DFT results

## NiSi2 in Fm-3m, interstitial helium diffusion, on the way He takes a site of Si and pushes that atom out, at the highest saddle for diffusion in three dimensions, He next to 4 Si and 3 Ni, host Si displaced off the lattice sites
r²SCAN results
partial charge on helium from Bader analysis: -0.11 e
V_Bader(He): 4.9 Å^3